Formula	Symmetry	Theory	Result
K3Pu2TiS6	C2/m	r2SCAN meta-GGA	b-axis electron effective mass 0.75 m_0; electron effective mass at 8° from the a axis 1.2 m_0; electron effective mass at 8° from the normal to the ab plane 3.3 m_0
PuAgRb2Cl6	I4/m, #87	r2SCAN+rVV10	ab-plane effective electron mass 10 m_0; effective mass of electrons along the crystallographic c axis 9.7 m_0
PbRb2Br4	Pbam, #55	r2SCAN+rVV10	effective mass of electrons along the crystallographic c axis 0.32 m_0; electron effective mass along a 2.2 m_0; b-axis electron effective mass 5.1 m_0
La3VO6	Cmc21	r2SCAN+U	electron effective mass along a 1.7 m_0; b-axis electron effective mass 2.3 m_0; effective mass of electrons along the crystallographic c axis 4.2 m_0
NaOCN	R3m, #160	r2SCAN meta-GGA	ab-plane effective electron mass 0.55 m_0; effective mass of electrons along the crystallographic c axis 0.99 m_0
CaSbAsO6	P-31c, #163	r2SCAN meta-GGA	ab-plane effective electron mass 0.40 m_0; effective mass of electrons along the crystallographic c axis 0.60 m_0
C5H3ClN2O2	P2_1/c, #14	r2SCAN+rVV10	b-axis electron effective mass 3.0 m_0; effective mass m_n* for electrons 4° away from the c axis 4.7 m_0; effective electron mass at 4° to the a* axis 45 m_0
Co4YBaO7	Cmc2_1, #36	r2SCAN+U	electron effective mass along a 8.9 m_0; effective mass of electrons along the crystallographic c axis 16 m_0